At the AM05 level, Al$_{2}$Cu$_{3}$AgNi (Cm, no. 8) (remark: doubtful: it includes the strain energy of another functional's geometry) shows a ΔE$_{mix}$ vs. C2/m Ag$_{2}$Cu$_{3}$Al$_{2}$ and C2/m Ni$_{2}$Cu$_{3}$Al$_{2}$ of 16.44 meV/atom.